DFT results

Formula  Space group  Case  Method  Remark  Result
single Pb atom on freestanding pristine monolayer InSe  -  at the transition state for passing through  r2SCAN+rVV10  -  deformation energy of the sheet 2.91 eV
clean (100) surface of silicon with p(2×2) ordering of buckled dimers  -  F atom (bonded to Si of the surface; one of 3 alike) of reacted SF6 (split into F3S (on Si) and 3 × F (on Si)), coverage 0.85 per nm²  PBEsol ΔSCF on r2SCAN+rVV10 geometries  its lab check passed, but had no case like this; other products may be lower  core-level F 1s binding energy (from the vacuum level of the adsorbate-free surface, calibrated to one measured line) 690.42 eV
amorphous phase of In-Ga-Zn-O with 1:3:2 cation stoichiometry  -  O atom (bonded to 2 Ga and 1 Zn; 3.40 Å from the defect) at an O vacancy (charge 0; the missing O was bonded to 1 In, 1 Ga and 1 Zn; nearest metals Zn at 1.7 Å, In at 2.0 Å, Ga at 2.6 Å, Zn at 3.2 Å and Ga at 3.6 Å)  LAK on r2SCAN geometries  such values missed their lab check; a learned potential made the glass  quadrupole coupling C_Q of ¹⁷O 3.49 MHz
the (312) twin boundary in C11b WSi2  -  -  RPBE  not checked against measurements  grain boundary energy 1.877 J/m²
clean InAs (110)  -  reaction Ga(CH3)3(g) → Ga(CH3)2* + CH3* (dissociative adsorption; Ga(CH3)2 goes to the As atom and CH3 to the In atom) at two bonded surface atoms (bare In and bare As), 1.57 nm² cell  rev-vdW-DF2//r2SCAN+rVV10  not checked against measurements  adsorption energy before reaction (negative if bound) -0.81 eV; reaction energy (from the separated reactants to the product) -0.90 eV
gas-phase ion-pair formation e⁻ + SiMe2(nBu) → SiMe(nBu)⁺ + CH3⁻ + e⁻  -  -  PBE0-D3(BJ)//ωB97X-D3(BJ)  not checked against measurements  thermochemical threshold energy at 0 K 9.78 eV
amorphous phase of In-Ga-Zn-O with 5:1:3 cation stoichiometry  -  Ga atom (bonded to 5 O at 1.86 to 2.09 Å), defect-free, quenched sample 3  DFT (r2SCAN)  such values missed their lab check; a learned potential made the glass  quadrupole coupling C_Q of ⁷¹Ga -24.8 MHz; field-gradient asymmetry η 0.31
amorphous HfO2 with 6.7 OH/nm²  -  reaction O-H* + Hf(OtBu)4 → O-Hf(OtBu)3* + tBuOH (Hf(OtBu)4 = tetrakis(tert-butoxo)hafnium) at a full inhibitor layer of aniline (bound by aniline + OH* → C6H6N* + H2O; 4.2 per nm²), less one molecule per cell,, 1.19 nm² cell  r2SCAN+rVV10  not checked against measurements; a surface atom is drawn up, over an unknown barrier; one patch of a glass that a learned potential made  reaction energy (from the separated reactants to the adsorbed products) 0.18 eV; reaction energy (from the separated reactants to the separated products) 0.84 eV
HfZrO4  Pc  W on Hf's site next to interstitial H, an ordered alloy, in its lowest form at each charge  hybrid DFT (HSE06)  the supercell may bias an open shell's anisotropy; not checked against measurements  change in formation energy at a hydrostatic volume change of -1.5% (charge -1, Fermi level at the valence band top) 60 meV; change in formation energy at a hydrostatic volume change of +1.5% (charge -1, Fermi level at the valence band top) -60 meV; change in formation energy at -2% biaxial strain in the (001) plane (charge -1, Fermi level at the valence band top) -82 meV; change in formation energy at +2% biaxial strain in the (001) plane (charge -1, Fermi level at the valence band top) -14 meV; change in formation energy at -1% strain under uniaxial stress along [100] (charge -1, Fermi level at the valence band top) -41 meV; change in formation energy at +1% strain under uniaxial stress along [100] (charge -1, Fermi level at the valence band top) 32 meV
amorphous phase of In-Ga-Zn-O with 3:2:1 cation stoichiometry  -  In atom (bonded to 5 O; 2.49 Å from the defect) at interstitial H (charge -1; as H on metal; nearest metals Ga at 1.8 Å, In at 2.0 Å, Zn at 2.4 Å, In at 2.5 Å and Ga at 2.8 Å)  DFT (r2SCAN)  not checked against measurements; a learned potential made the glass; usually not the lowest form at this charge; includes a lasting rearrangement of the glass; without the cell's charged background, about 0.2 eV higher per unit of positive charge; with the core hole its sign may differ  initial-state In 1s binding-energy shift (relative to its element's mean in the defect-free film) 0.20 eV; initial-state In 1s binding-energy shift (relative to the same atom without the defect) -0.10 eV
bare Mo(110)  -  MoO2Cl2 adsorbed on a full inhibitor layer of phenol (bound by phenol → C6H5O* + ½ H2; 2.6 per nm²), 1.54 nm² cell, gas at 10 Pa  transition-state theory on r2SCAN+rVV10  not checked against measurements; with estimated vibrations  log10 of the equilibrium fractional coverage by the intact molecule, ignoring reactions (400 °C) -6.8
amorphous InGaZnO4 of low density (5.53 g/cm³)  -  In atom (bonded to 5 O at 2.04 to 2.30 Å), defect-free, quenched sample 5  DFT (r2SCAN)  such values missed their lab check, which had only other elements; a learned potential made the glass  quadrupole coupling C_Q of ¹¹⁵In 176 MHz; field-gradient asymmetry η 0.89
HF attack on a SiH2F-GeH3 cluster representing SiGe with Si–Ge bond rupture in aqueous medium  -  3 further explicit waters, etchant at 1 mol/L, associative path  PBE0-D3(BJ)/SMD//B3LYP-D4  this method missed its lab check  Gibbs energy of the reactant complex relative to the separated reactants (25 °C) 26.4 kJ/mol; Gibbs energy of the first transition state relative to the separated reactants (Si-F forms and H transfer, 25 °C) 31.8 kJ/mol; Gibbs energy of the first intermediate relative to the separated reactants (adduct, 25 °C) 27.6 kJ/mol; Gibbs energy of the second transition state relative to the separated reactants (Si-Ge breaks, 25 °C) 71.7 kJ/mol; Gibbs energy of the second intermediate relative to the separated reactants (with the bond broken and a new group on the center, 25 °C) 57.3 kJ/mol; Gibbs energy of the third transition state relative to the separated reactants (2 H transfers, 25 °C) 64.0 kJ/mol
near-interfacial V_O in an amorphous HfO2/In3GaZn2O8 bilayer, both layers amorphous  -  0.5 Å into the amorphous In3GaZn2O8 from interface 1, at a site bonded to 1 Ga + 1 Hf + 1 Zn  hybrid DFT (HSE06)  one site in one model; one charge is only metastable; the glass itself may hold the carrier; a lower structure may be missing; this method missed its lab check; includes rebonding  vertical level above valence band of amorphous In3GaZn2O8 (charge +1 to +2) -0.08 eV; relaxation energy after the vertical transition (charge +1 to +2) 2.48 eV; mass-weighted displacement ΔQ between the charge states (+2/+1) 15.0 amu^½ Å
CNH2 adsorbed on Si-terminated NbSi2(10-12)  -  -  optB88-vdW//rev-vdW-DF2  the same calculation in rev-vdW-DF2 missed its lab check; the surface itself rearranges  formation energy (against CH4(g), NH3(g) and H2(g)) 1.18 eV
free-standing α-Al2O3(10-10) thin film (corundum, R-3c, 12 cation layers)  -  indexed on a 4.8 × 4.8 × 13.0 Å cell, with 3 HF taken up on each face per 62 Å² cell  r2SCAN+rVV10  not checked against measurements; sensitive to the arrangement of H  magnitude of the difference between its faces' vacuum levels 0.00 eV
CH adlayer on the Ir(211) surface  -  1.09 nm² cell  rev-vdW-DF2  -  mean formation energy per adsorbate (0.9 per nm², against CH4(g) and H2(g)) 0.45 eV; mean formation energy per adsorbate (3.7 per nm², against CH4(g) and H2(g)) 0.50 eV; mean formation energy per adsorbate (5.5 per nm², against CH4(g) and H2(g)) 0.53 eV; mean formation energy per adsorbate (7.3 per nm², against CH4(g) and H2(g)) 0.62 eV; mean formation energy per adsorbate (9.1 per nm², against CH4(g) and H2(g)) 0.75 eV; mean formation energy per adsorbate (11.0 per nm², against CH4(g) and H2(g)) 0.86 eV
the reaction TiCl4* + Si* → TiCl3* + SiCl* on Si-terminated C49-TiSi2(021) (axes a < c < b)  -  -  harmonic transition-state theory on rev-vdW-DF2  this method missed its lab check on barriers; the surface itself rearranges; the barrier may be too low, as DFT didn't follow the whole path; DFT didn't follow the whole path  log10 of the backward rate constant in s⁻¹ (300 °C, per site at unit coverages) 0.2
vacant O site near the boundary between non-crystalline SiO2 and non-crystalline InGaZnO4 (model 2)  -  1.8 Å into the amorphous SiO2 from interface 2, total charge 0, reaction: the O vacancy + H2 → 2 H on its cations  hybrid DFT (HSE06)  one path at one site in one model; may include a change elsewhere in the stack; not checked against measurements  energy of the initial state relative to the neutral site alone and H2 in the gas 0.10 eV; energy of the transition state relative to the neutral site alone and H2 in the gas 1.91 eV; energy of the final state relative to the neutral site alone and H2 in the gas -0.10 eV
one F atom on free-standing monolayer h-BN with a single B vacancy  -  -  r2SCAN+rVV10  barely checked against measurements; a lower state that displaces an atom of the sheet isn't counted  binding energy (at its deepest site, against the free atom, positive if bound) 2.89 eV; energy relative to ½ F2 (at its deepest site) -2.04 eV; energy relative to an adatom on the pristine sheet (at its deepest site) -1.26 eV
Mg and Ti co-doped wurtzite Al0.67Sc0.33N (2.08% and 2.08% of cation sites, respectively)  -  stress-free, one quasi-random Al30Sc16TiMgN48 cell  DFT (LDA)  -  longitudinal sound speed along c at open circuit 8.39 km/s
free-standing monolayer h-BN with a four-atom hole (one B and its three neighbours)  -  in a periodic sheet of 68 atoms  r2SCAN+rVV10  -  highest filled level relative to the vacuum -6.24 eV; lowest empty level relative to the vacuum -2.05 eV
fluorinated (10-10)-oriented wurtzite ZnO, fluorine areal density 11.9×10¹⁴ cm⁻²  -  reaction Zn(NMe2)2* → Zn vacancy + Zn(NMe2)2(g) at a top Zn atom (originally bonded to 4 F and 1 O), 1.34 nm² cell  RPBE//r2SCAN+rVV10  not checked against measurements; the last uptake includes an O atom's return to its site; the surface is metastable, as it has a lower form  desorption energy of the etch product 1.49 eV
β-Si3N4  -  gold substitutional on silicon, charge 0, spin 1/2, about C1 symmetry, nucleus: N with 3 Si at 1.73 to 1.74 Å, 2.67 Å from the atom with the most spin  hybrid DFT (HSE06)  the ground state is unsure  principal ¹⁴N hyperfine value (smallest in size) 1.93 MHz; principal ¹⁴N hyperfine value (middle in size) 1.99 MHz; principal ¹⁴N hyperfine value (largest in size) 7.17 MHz; core-polarization part of the isotropic ¹⁴N hyperfine coupling -1.58 MHz